Simulation summary

formula & symmetry & system & theory & remark & WF [eV] & expt. \\
\hline
PtAg$_{2}$(10$\bar{1}$1) & P$\bar{3}$m1, trigonal & 6.9 Å thick film & DFT (LDA) & - & 4.9 & - \\
TaMo$_{2}$S$_{3}$Se$_{3}$ & Cm, monoclinic & two-dimensional (2D) nanosheet, 2-layer & DFT (LDA) & doubtful & 5.8 & - \\
OsSi$_{2}$ (osmium disilicide) & Cmce, orthorhombic & (110) surface, 9.5 Å thick film & r²SCAN+rVV10 & doubtful & 4.9 & - \\
Mo2CoB2 & - & (100) film, about 11 Å thick, with Rh for the outermost Co & DFT-r2SCAN & - & 4.5 & - \\
Y$_{5}$N(11$\bar{2}$0) & R$\bar{3}$m, rhombohedral & 3.5 Å thick film & WC & - & 2.0 & - \\
MnFe$_{2}$Co$_{3}$(110) & P4/mmm, tetragonal & 8.0 Å thick film & DFT-r2SCAN & - & 4.8 & - \\
Ge2SnTe4 & C2/m & (110) surface, 15.5 Å film & optB86b-vdW & - & 5.0 & - \\
ScZrCoSi$_{2}$(010) & C2/m, monoclinic & 7.7 Å thick film & DFT-PBEsol & - & 4.2 & - \\
Hf$_{5}$Zn(010) & Cmmm, orthorhombic & 19.4 Å thick film & DFT-r2SCAN & - & 3.9 & - \\
Fe$_{3}$RhCo$_{2}$(110) & P4/mmm, tetragonal & 8.1 Å thick film & HISS & - & 4.7 & - \\
Ca$_{3}$Mg$_{2}$Ga(100) & Cmmm, orthorhombic & 8.0 Å thick film & DFT-r2SCAN & - & 3.2 & - \\
Nb$_{6}$Cr$_{7}$(10$\bar{1}$1) & R$\bar{3}$m, rhombohedral & 12.5 Å thick film & DFT-PBEsol & - & 4.0 & - \\
Ru$_{2}$Rh$_{2}$NiAl$_{5}$ & - & slab cut parallel to the (110) plane, film thickness ~8 Å & DFT-PBEsol & - & 4.8 & - \\
BaAg$_{4}$Sb$_{2}$(001) & P4$_{2}$/mnm, tetragonal & 11.2 Å thick film & r²SCAN+SOC & - & 4.0 & - \\
Hf$_{5}$Te$_{4}$(110) & I4/m, tetragonal & 22.5 Å thick film & r²SCAN+rVV10 & - & 3.5 & - \\
HfPdAu$_{2}$(001) & Pmmn, orthorhombic & 20.0 Å thick film & DFT (LDA) & - & 4.9 & - \\
Cr$_{2}$B (dichromium boride) & Fddd, orthorhombic & (010) surface, 3.6 Å thick film & TASK & - & 3.5 & Cr2B (Fddd): work function 2.46 eV (extrapolated to 0 K from linear high-temperature dependence) \\
LaPdNiSb$_{2}$(100) & P4/nmm, tetragonal & 9.1 Å thick film & DFT-HSE06 & - & 4.1 & - \\
RuAs$_{3}$(001) & P$\bar{1}$, triclinic & 11.6 Å thick film & DFT-HSE06 & doubtful & 4.8 & - \\
CaCd2 & P63/mmc & (10-10) surface, 5.1 Å film & DFT-r2SCAN & - & 3.0 & - \\
YSc2S3 & P-3m1 & (11-20) surface, 3.7 Å film & DFT-r2SCAN & - & 2.8 & - \\
MgFe6Ge4 & - & (0001) film, about 13 Å thick (on the ordered crystal's own axes) & DFT-r2SCAN & doubtful & 4.8 & - \\
Nb$_{2}$Pd(100) & I4/mcm, tetragonal & 6.3 Å thick film & BEEF-vdW & - & 4.2 & - \\
MnBiSe2Br & - & (001) film, about 13 Å thick, with As for the outermost Bi & DFT (LDA) & - & 5.0 & - \\